First-principles data

compound, symmetry, system, method, remark, result
"Si(110), with one H on each top Si atom versus amorphous SiO2 with 4.1 OH per nm²", -, "initial uptake of SiCl4 with no inhibitor, under 10 Pa of precursor", transition-state theory on optB88-vdW//r2SCAN+rVV10 (no better than guessing on published processes), "r2SCAN+rVV10 missed its lab check on sticking probabilities; first steps on ideal surfaces, not a film's selectivity; one patch of a glass that a learned potential made; the limits are for a further step that takes 1 s or no time; the reference surface relaxed to a lower form; the slab has a lower form; this approach missed its lab check on selectivity", lower limit of log10 of the uptake rate on H-terminated Si(110) over that on SiO2 (400 °C) -12.8; lower limit of log10 of the uptake rate on H-terminated Si(110) over that on SiO2 (500 °C) -11.0; lower limit of log10 of the uptake rate on H-terminated Si(110) over that on SiO2 (600 °C) -9.6; upper limit of log10 of the uptake rate on H-terminated Si(110) over that on SiO2 (400 °C) -6.8; upper limit of log10 of the uptake rate on H-terminated Si(110) over that on SiO2 (500 °C) -5.8; upper limit of log10 of the uptake rate on H-terminated Si(110) over that on SiO2 (600 °C) -5.0
InSb, F4̄3m, "Ge substituting for In at an intrinsic stacking fault (ISF) on (111), in the q = +1 charge state", r2SCAN (VASP), not checked against measurements; uncertain by about 0.005 eV from the potential step across the fault, "dopant segregation energy at the site closest to the fault plane, taken from the side of the polar fault with the lower dopant energy, negative values meaning segregation is favored 0.013 eV; dopant segregation energy at the most favorable site near the fault, taken from the side of the polar fault with the lower dopant energy, negative values meaning segregation is favored 0.006 eV"
amorphous oxide of Ga and Zn in the atomic ratio 2:1, -, "Ga atom (bonded to 4 O; 3.78 Å from the defect) at an O vacancy holding one H (charge +1; as H on metal; the missing O was bonded to 2 Ga and 2 Zn; nearest metals Ga at 1.8 Å, Zn at 2.1 Å, Ga at 2.4 Å, Zn at 2.6 Å and Ga at 3.4 Å)", LAK on r2SCAN geometries, such values missed their lab check; a learned potential made the glass, quadrupole interaction constant C_Q of the ⁷¹Ga nucleus 28.4 MHz
MoS₂ in the monolayer limit, -, "one impact of a neutral 25 eV Ar atom, incident along the normal, on a line that passes 0.98 Å from S at the top and 1.12 Å from Mo 1.6 Å below the top, slab at 0 K, depths below the host's highest atom, negative above it", r2SCAN molecular dynamics, "one trajectory, not a mean", depth of the projectile at t = 1.2 fs -3.57 Å; depth of the projectile at t = 7.1 fs -2.92 Å; depth of the projectile at t = 13.1 fs -2.27 Å; depth of the projectile at t = 19.3 fs -1.63 Å; depth of the projectile at t = 26.6 fs -1.00 Å; depth of the projectile at t = 39.6 fs -0.40 Å
A15 Mo₃Ge, -, r2SCAN lattice parameters and atomic positions, HSE06 + Boltzmann transport with a constant mean free path, not checked against measurements, three-axis average of the transverse orbital MR at a field-mean free path product of 100 T nm 2.0 %; three-axis average of the transverse orbital MR at a field-mean free path product of 1000 T nm 36 %; orbital LMR at B × MFP = 100 T nm (mean of three axes) 0.31 %; orbital LMR at B × MFP = 1000 T nm (mean of three axes) 3.3 %
"bare Ge(100), with buckled dimers (p(2×2))", -, "etch step (*Ge)2(*GeBr)GeBr → the surface without it + GeBr2(g) (GeBr2 leaving, with its neighbour's Br; once the site has reacted with 1 Br2), 1.28 nm² cell", RPBE//r2SCAN+rVV10, r2SCAN+rVV10 missed its lab check on barriers; a lower path may exist; for the first to leave a perfect terrace; the products lie above the transition state; the saddle covers only part of the step, "activation barrier 1.49 eV; overall energy barrier, desorption included (largest energy rise from any state to any later state) 2.42 eV"
reaction Ta((CH3)3CN)(N(CH3)2)2(NH)* → Ta((CH3)3CN)(HN(CH3)2)(N(CH3)2)N* on N-terminated ε-TaN(10-11), -, -, rev-vdW-DF2, this method puts whole depositions too far uphill, reaction energy for separately adsorbed reactants and products -0.10 eV
β-Ga₂O₃, C2/m, "Si on the Ga site, tetrahedral Ga site, +1 charge state, free-carrier scattering neglected, directionally averaged", HSE06 (partly with r2SCAN force constants) + T-matrix and Boltzmann transport, the same calculation in r2SCAN missed its lab check on dopants that give free carriers; the defect's scattering is probably a little low, defect density threshold for 10% suppression of κph at T = 300 K 9.3e+19 cm⁻³
the reaction Si3H8* → SiH3SiH2SiH2* + H* on Si-terminated C54-TiSi2(111) precovered with 8.8 Si per nm², -, 1.36 nm² cell, harmonic transition-state theory on r2SCAN+rVV10//rev-vdW-DF2, the same calculation in rev-vdW-DF2 missed its lab check on clean surfaces' barriers, "log10(k1/s⁻¹), forward step, T = 200 °C 3.9; log10(k1/s⁻¹), forward step, T = 300 °C 5.3; log10(k1/s⁻¹), forward step, T = 400 °C 6.3; base-10 logarithm of the per-site reverse rate constant in s⁻¹ at 300 °C and unit coverages -0.9; log10 of the reaction probability per gas-surface collision at 300 °C -7.5"
second intermediate in the aqueous cleavage of the Si-O bond of Si(OH)3-OGa(OH)2(H2O) (a cluster model of a silicate of Ga) by water, -, "3 further explicit waters, in pure water, associative path; at this point: adduct", B3LYP-D4/C-PCM, -, Si–O_LG distance (LG: leaving group) 1.870 Å
substitutional Ru on Co sites at the Σ11 (113)[11̄0] STGB in fluorite CoSi₂, -, solute concentration per unit boundary area: 1.07 nm⁻², r2SCAN meta-GGA, -, minimum Ru–Si separation 2.44 Å; minimum Ru–Co separation 2.78 Å; normal expansion relative to the clean grain boundary 0.04 Å
reaction NH₂OH + SiF(OH)₂(OSiH₃) → SiF(OH)₂(ONH₂) + SiH₃(OH) in aqueous solution, -, "1 molar in pure water, molecules treated as undissociated, explicit solvent omitted", r2SCAN-D4/SMD//B3LYP-D4, checked against only a few measurements, free-energy change ΔG from reactants to products at 25 °C 17.4 kJ/mol
amorphous SiO₂ surface bearing 4.1 OH groups per nm², -, "reaction O-H* + Hf(NMe2)4 → O-Hf(NMe2)3* + HNMe2 (Hf(NMe2)4 = tetrakis(dimethylamido)hafnium) at a full inhibitor layer of (3-aminopropyl)triethoxysilane (bound by APTES + H* → SiC7H18NO2* + C2H6O; 1.4 per nm²), surface cell area 1.45 nm², p = 10 Pa", transition-state theory on r2SCAN+rVV10, "not checked against measurements; from a constrained structure, not a true saddle; one patch of a glass that a learned potential made; the slab has a lower form; with estimated vibrations", "log10 of the net turnover frequency in s⁻¹ at 150 °C, neglecting competing reactions 1.7; log10 of the net turnover frequency in s⁻¹ at 250 °C, neglecting competing reactions 0.8; log10 of the net turnover frequency in s⁻¹ at 350 °C, neglecting competing reactions 0.3"
Al(C₂H₅)₂F(ads) → Al(C₂H₅)F(ads) + C₂H₅(ads) on mixed-terminated (Al/Ir) IrAl(110), -, -, RPBE//rev-vdW-DF2, -, reaction barrier measured from the adsorbed reactant 0.10 eV; transition-state energy referenced to the vapor-phase reactant -0.87 eV
rutile SnO2, P42/mnm, "Sc on Sn's site, charge -1, no free-carrier scattering, 1e20 defects/cm³", r2SCAN + T-matrix and Boltzmann transport, this method missed its lab check on dopants that give free carriers, mean inverse phonon lifetime at 1.5 THz from the defect mass difference alone 0.29 ns⁻¹; mean inverse phonon lifetime at 2 THz from the defect mass difference alone 0.95 ns⁻¹; mean inverse phonon lifetime at 3 THz from the defect mass difference alone 5.7 ns⁻¹; mean inverse phonon lifetime at 4 THz from the defect mass difference alone 24 ns⁻¹; mean inverse phonon lifetime at 6 THz from the defect mass difference alone 50 ns⁻¹; mean inverse phonon lifetime at 8 THz from the defect mass difference alone 40 ns⁻¹
reaction Ir(CH2CHCHCH2)(Cp)* → Ir(CH2CHCHCH2)* + (Cp)* on Ir(211), -, -, harmonic transition-state theory on optB88-vdW//rev-vdW-DF2, "the same calculation in rev-vdW-DF2 missed its lab check on barriers; the saddle has no imaginary mode on a rigid slab; the barrier may be far too high, as the path may not begin at the reactant's lowest pose; DFT didn't follow the whole path", "log10(k1/s⁻¹), forward step, T = 200 °C 5.2; log10(k1/s⁻¹), forward step, T = 300 °C 6.5; log10(k1/s⁻¹), forward step, T = 400 °C 7.5; base-10 logarithm of the per-site reverse rate constant in s⁻¹ at 300 °C and unit coverages -9.7; log10 of the reaction probability per gas-surface collision at 300 °C 0.0"
β-Si₃N₄, P6₃/m, "Cr on the Si site, N↑ − N↓ equivalent to 1 μB at q = +1 and 2 μB at q = 0", r2SCAN meta-GGA, from an extrapolated curve; such values missed their lab check, "E_rel (q = +1, from the q = 0 geometry) 0.55 eV; Huang–Rhys factor on the q = +1 potential energy surface, starting from the q = 0 structure 6.5"
wurtzite AlN with Zn on 33.3% of the cation sites and Ta on 16.7% of the cation sites, -, "stress-free, one quasi-random Al24Zn16Ta8N48 cell", r2SCAN+rVV10, not checked against measurements, a 3.227 Å; c 5.056 Å
cubic Y₂O₃, -, "O interstitial, charge -1, spin 1/2, about C1 symmetry, nucleus: Y with 7 O at 2.29 to 2.40 Å, 2.36 Å from the atom with the most spin", HSE06 hybrid DFT, this charge is never the stable one; the isotropic part lacks core polarization, smallest-magnitude principal value of the ⁸⁹Y hyperfine tensor 2.23 MHz; yttrium-89 principal hyperfine coupling of intermediate magnitude 3.39 MHz; ⁸⁹Y principal hyperfine coupling constant (largest in magnitude) 3.53 MHz
surface-hydroxylated m-HfO₂(1̄11) (2.3 OH_t and 2.3 OH_br per nm²), -, "C atom (in C3H7Cl2Si; bonded to 2 H, C and Si) of reacted Si(nPr)Cl3 (split into C3H7Cl2Si (on Hf and O) and Cl (on Hf)), adsorbed at an areal density of 0.76/nm²", r2SCAN+rVV10, other products may be lower, bond distance R(C–H) 1.10 Å; length of the C–C bond 1.54 Å; bond distance R(C–Si) 1.84 Å; height above the topmost non-hydrogen atom of the adsorbate-free surface 2.8 Å
amorphous Ta2O5 with 4.7 OH per nm², -, "reaction O-H* + MoO2Cl2 → O-MoOCl2(OH)* at a full inhibitor layer of butylphosphonic acid (bound by BuPO3H2 + OH* → PC4H10O3* + H2O; 4.7 per nm²), less one molecule per cell,, 1.27 nm² cell", r2SCAN+rVV10, "not checked against measurements; a surface atom is drawn up, over an unknown barrier; one patch of a glass that a learned potential made; the reference layer relaxed to a lower form; the slab has a lower form", "final-state energy with products adsorbed, relative to reactants at infinite separation -0.04 eV"
"single Cu adatom at a B-type step on Cu(111) with 50% Si in the edge row, at every other site", -, -, RPBE, the added element's arrangement is assumed, ΔE(terrace → step foot) -0.484 eV
interstitial-type H defect near the boundary of non-crystalline HfO₂ on non-crystalline In₂O₃, -, "distance to interface 2 = 2.1 Å, in a-In₂O₃, CN(O) = 1 at q = +1, CN(In) = 1 at q = -1", TASK, one site in one model; shallow levels aren't counted, q for E_VBM ≤ EF ≤ E_CBM in a-In₂O₃ 1 e
Ta, Im-3m, "Mn on Ta's site at the 1/2⟨111⟩ screw dislocation, Burgers vector 1/2⟨111⟩, line along ⟨111⟩, one defect per 8.5 Å of line", r2SCAN on PBEsol geometries, this method missed its lab check, "defect–dislocation interaction energy, with attraction counted as positive 0.04 eV"
"metal-insulator-metal stack (monoclinic HfO₂(001), TaC(001) electrodes)", -, Ta atom (bonded to 5 C at 2.16 to 2.29 Å and 1 Hf at 3.08 Å; in the electrode's outer plane) in a stack, PBEsol ΔSCF on r2SCAN geometries, atoms' shifts narrowly missed their lab check; one small model of the interface, "Ta 4f binding-energy shift from gaseous TaF₅ (Fermi-level reference for the solid, vacuum-level reference for the gas) -11.95 eV; ΔBE (Ta 4f, vs. electrode-interior mean) -0.35 eV; initial-state component of the tantalum 4f chemical shift from the mean peak position inside the electrode -0.35 eV; final-state component of the Ta 4f CLS (vs. mean line in the electrode interior) 0.00 eV"
"(Zn, Hf)-codoped w-Al₀.₇₅Sc₀.₂₅N with Zn on 8.33% and Hf on 8.33% of cation sites", -, "stress-free, Al₂₈Sc₁₂Hf₄Zn₄N₄₈ SQS supercell, one configuration", HSE06 hybrid DFT, this method missed its lab check, calculated bandgap energy (counting any defect levels) 3.43 eV
bare Rh(111), -, "O atom (bonded to 3 Rh of the surface) of adsorbed atomic O, coverage 1.01 per nm²", RPBE ΔSCF on r2SCAN+rVV10 geometries, -, binding energy Eb of the oxygen 1s level with respect to the Fermi energy after calibration to one experimental line 529.97 eV
Si-rich antiphase boundary on (0 0 1) with displacement vector 1/3[0 0 -1] in C11b WSi2, -, -, PBEsol + Landauer transport, "the same calculation in r2SCAN missed its lab check on pure metals' clean boundaries; sensitive to the cell, as the crystal has few channels", RA 3.07 fΩ m²; mean probability of electron backscattering at the interface 31.6 %; Landauer–Büttiker conductance per unit area 0.1028 ×10¹⁵ S/m²
GaP, -, As interstitial defect, DD-RSH-CAM, -, "r_min(As–P), charge state q = 0 2.31 Å; r_min(As–Ga), charge state q = -1 2.29 Å"
CuAu-I ordered InGaAs₂, -, "C on the As site, In and Ga in alternate (001) planes (the real alloy is mostly random), charge -1, C2v symmetry, local vibrational mode: the 3rd highest of 3", HSE06 at r2SCAN's lattice, -, harmonic frequency calculated in the 64-atom host supercell with one k-point 514 cm-1
gas-phase dissociation Ga(OMe)2⁺ → Ga(OMe) + OCH3⁺ (rearranged), -, -, ωB97M-V//ωB97X-D3(BJ), not checked against measurements, 0 K dissociation energy 1.17 eV
amorphous indium gallium zinc oxide with an atomic ratio of In:Ga:Zn = 4:2:3, -, "O atom (bonded to 4 In; 3.93 Å from the defect) at interstitial H (charge -1; as H on metal; nearest metals Zn at 1.7 Å, Zn at 1.8 Å, In at 2.4 Å, In at 3.2 Å and Ga at 3.2 Å)", r2SCAN meta-GGA, such values missed their lab check; a learned potential made the glass; usually not the lowest form at this charge; includes a lasting rearrangement of the glass, ¹⁷O quadrupole coupling C_Q (eQV_zz/h) 1.91 MHz; quadrupole asymmetry parameter η 0.63